Simulation summary

compound, space group, method, average DOS within approximately ±0.4 eV of the Fermi level [states/eV per atom]
trigonal ZrSn2Te6, No. 163, r²SCAN+rVV10, 0.600